Simulation summary

CaRbCsBr4 (I4mm) was studied in PET-MAD-S 1.6 (machine-learned potential), where its volume equals 40.4 Å³ per atom.